Simulation summary

compound, system, theory, density of states within about 0.4 eV of the Fermi level [states/eV per atom]
rock-salt indium arsenide, "point defect Si_{As}, Si doping level: 6.25%", GGA-PBEsol, 0.543
fluorite-type purple plague, "point defect Cd_{Al}, substitution level 1/16", vdW-DF2, 0.299